Formula, System, Functional, Remark, Mean energy of the Se p level in the conduction band above the valence band edge [eV], Bottom of the Se p level in the conduction band (above the valence band edge) [eV], "E_top of the Se p conduction-band level, E − E_VBM [eV]", Filling of the Se p level in the conduction band [%], Share on Se of the Se p level in the conduction band [%]
"hexagonal SiC (4H, P6₃mc) with 1.3×10²¹ Se atoms/cm³ occupying 2.78% of the Si positions", "ordered array of neutral impurities on quasi-cubic (k) sites, 4 nearest-neighbor C, pure host's r2SCAN lattice, local symmetry 3m, spin-orbit coupling neglected", LAK on r2SCAN geometries, "not checked against measurements; another form is close in energy, and other methods may prefer it", 3.52, 3.12, 3.92, 0.0, 29